When GdCBr in C2/m, monoclinic is calculated with r2SCAN+rVV10, the 5d orbital population per Gd atom (occupied states) is 1.9, the 4f orbital population per Gd atom (occupied states) is 7.1, the occupied Gd 4f band center relative to the Fermi level is -5.44 eV, the 2p orbital population per C atom (occupied states) is 3.1, the 4p orbital population per Br atom (occupied states) is 5.3 and the occupied Br 4p band center relative to the Fermi level is -4.35 eV.

When C8H10O3 in P-1 is calculated with r2SCAN+rVV10, the DOS effective mass m_d* of the conduction band is 6.3 m_0, the 300 K effective density of conduction-band states N_C is 4e+20 cm^-3, the energy of the next conduction band above the lowest one is 0.34 eV, the effective mass of holes is 12 m_0, the valence-band density-of-states effective mass is 9.0 m_0 and the effective density of states for holes at T = 300 K is 6.8e+20 cm^-3.

We ran DFT (r2SCAN) on Ru2MoGa in Fm-3m, cubic and found that its real part ε_1 of the complex permittivity for 633 nm light is 26 and its ε_2 at 633 nm is 31.

When AgMn7O12 in Im-3, cubic is calculated with r2SCAN+U, the average Bader volume of Ag is 15.1 Å^3, the average Bader volume of Mn is 7.7 Å^3 and the average Bader volume of O is 10.8 Å^3.

We ran r2SCAN+rVV10 on CsPbYCl6 in P312, trigonal and found that its valence-band separation E_v1 − E_v2 is 0.76 eV.

When MgPdPtAu in Pmmm is calculated with DFT (r2SCAN), the plasma frequency is 6.13 eV, the RMS Fermi velocity is 6.74 ×10⁵ m/s, the ρλ is 9.88 ×10⁻¹⁶ Ω m², the smallest principal plasma frequency is 5.66 eV, the maximum Drude plasma frequency is 6.40 eV and the ρ_0λ along the best axis is 9.19 ×10⁻¹⁶ Ω m².

We ran r2SCAN+SOC on LiUO2(AsO4)·4H2O in P4/n, tetragonal and found that its r2SCAN E_g w/ SOC is 2.61 eV.

We ran DFT (r2SCAN) on Sr2Ga3Sn in Fmmm, orthorhombic and found that its average Bader charge of Sr is 1.38 e, its average Bader charge of Ga is -0.60 e and its average Bader charge of Sn is -0.96 e.

When NaCeO(PO4) in C2/c, monoclinic is calculated with r2SCAN shifted to the HSE06 gap, the n(0) is 1.77, the electronic dielectric constant is 3.14, the 589 nm refractive index is 1.81, the double refraction at long wavelengths is 0.188, the birefringence value (Δn) at λ = 589 nm is 0.207 and the Abbe number (ν_d) is 25.

When LaSc2O4 in Fd-3m is calculated with DFT (r2SCAN), the zz component of the La electric-field-gradient tensor in its principal axis system is 0.00 ×10²¹ V/m², the zz component of the Sc electric-field-gradient tensor in its principal axis system is -2.86 ×10²¹ V/m², the Sc-site field-gradient asymmetry parameter is 0.00, the Sc quadrupolar coupling magnitude is 15.2 MHz, the frequency of the uppermost Sc NQR line is 3.26 MHz and the zz component of the O electric-field-gradient tensor in its principal axis system is -2.41 ×10²¹ V/m².

We ran r2SCAN+U+rVV10 on Tl3Ni2F7 in Cmmm, orthorhombic and found that its average spin moment per Ni atom including induced moments is 2 μ_B.

We ran DFT (r2SCAN) on Zn2InPN4 in Pmn21, orthorhombic and found that its modulus of elasticity in shear is 88.9 GPa, its Young's modulus is 229 GPa, its Poisson's ratio σ is 0.29, its crystal density is 6.00 g/cm^3, its bulk modulus of elasticity is 180 GPa and its universal anisotropy index (5G_V/G_R + K_V/K_R − 6) is 0.19.

We ran DFT (r2SCAN) on KYGe2O6 in C2/c, monoclinic and found that its m_e* is 0.49 m_0.

We ran DFT (r2SCAN) on Cu2Al in I4/mmm, tetragonal and found that its elastic stiffness constant C11 is 166 GPa, its elastic stiffness constant C12 is 158 GPa, its elastic stiffness constant C13 is 114 GPa, its elastic stiffness constant C33 is 225 GPa, its elastic stiffness constant C44 is 111 GPa and its elastic stiffness constant C66 is 119 GPa.

We ran hybrid DFT (HSE06) on V4O5(AsO4)2 in P1 and found that its magnitude of the largest V magnetic moment within atomic spheres is 0.80 μ_B and its magnitude of the largest O magnetic moment within atomic spheres is 0.12 μ_B.

We ran DFT (r2SCAN) on AgAu3Ga2 in C2/c, monoclinic and found that its 4d orbital population per Ag atom (occupied states) is 9.9, its occupied Ag 4d band center relative to the Fermi level is -4.64 eV, its 5d orbital population per Au atom (occupied states) is 9.6, its occupied Au 5d band center relative to the Fermi level is -4.93 eV, its 4s orbital population per Ga atom (occupied states) is 1.3 and its occupied Ga 4s band center relative to the Fermi level is -6.67 eV.